Calculated properties

With PET-OMat-S (machine-learned potential), we obtain for Fe6CoPt2Ni3 (space group P4mm) a volume of 12.1 Å^3/atom. With PBEsol, we obtain for orthorhombic Zn<sub>2</sub>PSb<sub>3</sub> (space group Cmc2<sub>1</sub>) a volume of 26.8 Å^3/atom.